{"formula": "Na2AlSn(PO4)3", "sg": "Cc", "xc": "PBE0", "net magnetization [μB per atom]": 0.0}
{"formula": "LaPd5", "sg": "P6/mmm", "xc": "r2SCAN meta-GGA", "net magnetization [μB per atom]": 0.0}
{"formula": "CeNiTl", "sg": "P-62m", "xc": "r2SCAN meta-GGA", "remark": "the magnetic order is undecided", "net magnetization [μB per atom]": 0.0}
{"formula": "Ta2W3Re2", "sg": "I4/mmm", "xc": "DFT (PBEsol)", "net magnetization [μB per atom]": 0.0}
{"formula": "Tl4MgCl6", "sg": "Im-3m", "xc": "r2SCAN+rVV10", "net magnetization [μB per atom]": 0.0}
{"formula": "BaCoTeO6", "sg": "P312", "xc": "r2SCAN+U", "net magnetization [μB per atom]": 0.0}
{"formula": "NaAl5Ti2O12", "sg": "Pba2", "xc": "HSE06 hybrid DFT", "net magnetization [μB per atom]": 0.0}
{"formula": "RbPO3", "sg": "Pna2_1", "xc": "HSE06+D3", "net magnetization [μB per atom]": 0.0}
{"formula": "BaNb6O16", "sg": "Amm2", "xc": "r2SCANh", "net magnetization [μB per atom]": 0.0}
{"formula": "SrRh4Si3", "sg": "P2_1/m", "xc": "r2SCAN meta-GGA", "net magnetization [μB per atom]": 0.0}
{"formula": "NaMo6Se8", "sg": "R-3", "xc": "DFT (PBEsol)", "net magnetization [μB per atom]": 0.0}
{"formula": "Sc2NCl2", "sg": "P-3m1", "xc": "vdW-DF3-opt2", "net magnetization [μB per atom]": 0.0}
{"formula": "Ti6Al2H", "sg": "Fm-3m", "xc": "r2SCAN meta-GGA", "net magnetization [μB per atom]": 0.0}
{"formula": "C5N4", "sg": "I-4", "xc": "r2SCAN meta-GGA", "net magnetization [μB per atom]": 0.0}
{"formula": "TbNiGa4", "sg": "Cmcm", "xc": "r2SCAN meta-GGA", "remark": "4f moments left out", "net magnetization [μB per atom]": 0.0}
{"formula": "Y4InSe3", "sg": "R-3m", "xc": "r2SCAN meta-GGA", "net magnetization [μB per atom]": 0.0}